First-principles data

DD-r²SCANH with spin-orbit coupling run on Na₄WO₅ (P1̄) finished: DD-r2SCANH minimum direct gap minus fundamental gap = 0.02 eV
DD-r²SCANH with spin-orbit coupling run on α-dirhodium trioxide finished: DD-r2SCANH minimum direct gap minus fundamental gap = 0.19 eV